Simulation summary

Measurements on undoped SnO2 (P42/mnm) find a band gap of 3.5 eV (approximate). P substituting for O in rutile SnO2 (space group P42/mnm) (under +2% of biaxial strain in the (001) plane, 1 in 16) was studied in HSE06@PBE, where its computed widest gap in the density of states around E_F equals 0.952 eV, its computed HOMO-LUMO energy gap ΔE_HL equals 0.952 eV, its net spin magnetisation per cell equals 0.995 μ_B and its largest single-site spin moment (m_max) equals 0.283 μ_B.